Simulation summary

| crystal | symmetry | theory | result |
|---|---|---|---|
| orthorhombic FrTlNiF$_{6}$ | Imma | r2SCAN+U | splitting between the top valence band and the next same-spin band 0.02 eV |
| HfTiMnCo | F-43m | r²SCAN | shear elastic modulus 85.9 GPa; Young's modulus 221 GPa; Poisson's ratio 0.28; ρ$_{calc}$ 9.90 g/cm^3; incompressibility K 171 GPa; universal anisotropy 0.27 |
| monoclinic KAgMgBr$_{4}$ | P2$_{1}$/m | r2SCAN+rVV10 shifted to the HSE06 gap | direct absorption onset at α = 1 μm⁻¹ 4.46 eV; calculated onset–gap separation (E$_{onset}$ − E$_{gap}$) 0.25 eV; direct absorption onset at α = 10 μm⁻¹ 5.35 eV; direct contribution to the absorption coefficient at 589 nm 0.00 per μm; ideal solar conversion efficiency of a 0.5 micron thick PV cell without phonon-assisted absorption 0.0 % |
| rhombohedral Sc$_{4}$Pt$_{3}$Sn | R$\bar{3}$m | r²SCAN | CIELAB lightness L* 70; CIELAB a* (+ red, − green) 8; CIELAB b* (+ yellow, − blue) 3; metric chroma C*$_{ab}$ 8 |